Computed values

With HSE06, we obtain for tetragonal AuNaK2O (P4/mmm) a calculated band gap of 1.80 eV.
With r²SCAN-L, we obtain for orthorhombic ordered PbSe0.75Te0.25 (Cmmm) a calculated band gap of 0.58 eV.
With optPBE-vdW, we obtain for monoclinic MgCaSrTeO6 (Cm) a calculated band gap of 2.57 eV.
Calculations on tetragonal Au4ScY3 (P4/mmm) with HSE06 yield a calculated band gap of 0.00 eV.
With r²SCAN, we obtain for orthorhombic PdAgAu6 (Cmmm) a calculated band gap of 0.00 eV.
Calculations on hexagonal Zn5Pd (P-62m) with HSE06 yield a calculated band gap of 0.00 eV.
With HSE12s+SOC, we obtain for orthorhombic GaAu6Sr4Si (Fmm2) a calculated band gap of 0.00 eV.
Calculations on tetragonal NbV3 (P4/mmm) (in the V3W lattice) with HSE06 yield a calculated band gap of 0.00 eV.